| Compound | Space group | Case | Method | Remark | Electron effective mass [m_e] |
|---|---|---|---|---|---|
| I$_3$NaZn | C2/m | - | vdW-DF | - | 0.46 |
| LiLuNiPb | F$\bar{4}$3m | +1.5% biaxial strain in the (001) plane | rev-vdW-DF2 | doubtful: the gap is so narrow that the bands may be inverted | 0.65 |
| Cd4MgSe5 | I-4 | - | GGA-PBEsol | - | 0.09 |
| CaFeN$_2$Sr | C2/m | -2.25% uniaxial strain along [100], other dimensions held | r²SCAN | - | 1.11 |
| F$_6$IK | R$\bar{3}$m | - | r²SCAN | doubtful | 2.69 |
| Ba$_2$Cs$_2$STe$_2$ | C2/m | - | AK13 | - | 1.01 |
| C8H7NO2 | P21 | - | HSE06+D3(BJ) | - | 3.74 |
| Sr4Zr3HfO12 | P4/mmm | at 2 GPa | mBJ | doubtful: the result may have an error that comes from the set-up or the analysis | 0.62 |
| LiO$_2$Yb | R$\bar{3}$m | - | r²SCAN | - | 0.78 |
| SSeSnZn | P6$_3$mc | - | MS0 | - | 0.45 |
| orthorhombic BeN$_2$Si | - | -0.75% biaxial strain in the (001) plane | rSCAN | - | 0.47 |
| Br$_3$CF$_3$Ge | C2/m | at 4 GPa | r²SCAN+D3(BJ) | - | 1.34 |
| Ti3Pt2NiSi3 | Cc | - | GGA-PBEsol | doubtful | 1.44 |
| Sn3Si2GeN8 | Cm | - | MVS | - | 0.29 |
| PS3F | Pc | +1.2% biaxial strain in the (100) plane | rev-vdW-DF2 | - | 1.34 |
| Br1 Cl1 F1 H3 Pb1 | Pnma | - | r²SCAN+D3(BJ) | - | 1.69 |
| SbTaO4 | Cmc21 | - | rMGGAC | - | 1.40 |
| Bi$_2$CaMgRb$_2$ | P$\bar{4}$m2 | - | LDA (VWN) | - | 0.08 |
| FeKSe$_2$ | C2/c | +0.75% biaxial strain in the (001) plane | r²SCAN | - | 3.20 |
| Cs$_4$N$_8$TaV$_3$ | P$\bar{4}$m2 | - | GGA-PBEsol | - | 0.29 |
| BiCa$_2$NbO$_6$ | C2/m | -3% uniaxial strain along [010], other dimensions held | mBEEF | doubtful | 0.48 |
| Ba$_3$Hf$_2$O$_9$Sn | P4/mmm | at 1.5 GPa | TPSS | - | 0.44 |
| dolomite-type MgCdC2O6 | R-3 | -3% uniaxial strain along [11-20] | HSE | - | 0.94 |
| C$_{22}$H$_{12}$N$_2$O$_2$S | P$\bar{1}$ | at 4 GPa | r²SCAN+D3(BJ) | doubtful: the cell isn't fully relaxed | 3.57 |
| C$_{18}$H$_{16}$N$_2$O$_4$ | P$\bar{1}$ | at 3 GPa | HSE06+D3(BJ) | doubtful | 2.50 |
| BaS$_4$Se$_2$Ta$_2$ | Cm | at 0.5 GPa | r²SCAN | - | 1.10 |
| Hf2Zr2S5Se3 | Pm | - | GLLB-SC | - | 0.51 |
| B2S2O9 | C2 | at 3 GPa | PBEsol+D3(BJ) | - | 0.82 |
| AgCu$_3$Te$_4$Ti | I222 | -2.4% biaxial strain in the (001) plane | GGA-PBEsol | - | 0.80 |
| BiSbSe$_3$ | Cm | - | GGA-PBEsol | - | 0.11 |
| C$_5$FeO$_5$ | C2/c | at 6 GPa | mTASK | - | 3.23 |
| O | C2/m | - | rev-vdW-DF2 | doubtful | 1.51 |